| Crystal | Space group | System | Theory | Result |
|---|---|---|---|---|
| YSmK2S4 | P2/m, no. 10 | - | r²SCAN+rVV10 shifted to the HSE06 gap | refractive index at 589 nm normal to the ab plane 2.17; nb(589 nm) 2.30; refractive index along the a axis at 589 nm 2.31 |
| NpCrIn2O8 | Cmmm, no. 65 | - | r²SCAN | Cr spin moment magnitude (with SOC) 1.68 Bohr magnetons; Np spin moment magnitude (with SOC) 0.99 Bohr magnetons |
| Ba5SiO4Cl6 | C2/c, no. 15 | - | r²SCAN | electron effective mass 0.65 m0 |
| MnMoTa4 | P4/mmm, no. 123 | - | r²SCAN | real part ε1 of the complex permittivity for 633 nm light 3.6; absorptive part ε2 of the complex permittivity for 633 nm light 30 |
| Ir5HfY4 | P4/mmm, no. 123 | - | r²SCAN | elastic stiffness C11 206 GPa; elastic stiffness C12 116 GPa; elastic stiffness C13 122 GPa; elastic stiffness C33 231 GPa; elastic stiffness C44 60.4 GPa; elastic stiffness C66 57.0 GPa |
| FeIr | Pnma | - | r²SCAN | average Bader volume of Fe 9.7 Å3; average Bader volume of Ir 16.7 Å3 |
| Ir2RuZr | P4/mmm, no. 123 | ruthenium-99 Mössbauer spectra | r²SCAN | Ru Mössbauer isomer shift with respect to ruthenium metal -0.15 mm/s; electric quadrupole interaction parameter eQV_zz for ruthenium 0.06 mm/s; principal EFG component Vzz at the Ru site 0.75 ×10²¹ V/m²; ruthenium electric field gradient (EFG) asymmetry parameter 0.00 |
| IrNaK3O6 | R-3c, no. 167 | - | r²SCAN | Na quadrupolar coupling magnitude 4.12 MHz; frequency of the uppermost Na NQR line 2.06 MHz; principal EFG component Vzz at the O site -5.39 ×10²¹ V/m²; oxygen electric field gradient (EFG) asymmetry parameter 0.92; O quadrupolar coupling magnitude 3.34 MHz; frequency of the uppermost O NQR line 0.894 MHz |